optB88-vdW//r2SCAN+rVV10 run on amorphous SiO2 surface bearing 4.1 OH groups per nm², reaction O-[C4H12NSi]* + Ru(EtCp)(NC4H4) → O-Ru(NC4H4)* + [C4H12NSi]EtCp (Ru(EtCp)(NC4H4) = (ethylcyclopentadienyl)(pyrrolyl)ruthenium) at a full inhibitor layer of bis(dimethylamino)dimethylsilane (bound by SiMe2(NMe2)2 + H* → SiC4H12N* + C2H7N; 2.1 per nm²), supercell area of 1.45 nm² (remark: not checked against measurements; a higher saddle may lie on the way; from a constrained structure, not a true saddle; one patch of a glass that a learned potential made; the slab has a lower form) finished: transition-state energy (relative to the separated reactants) = 2.68 eV, activation barrier (from the adsorbed state) = 3.65 eV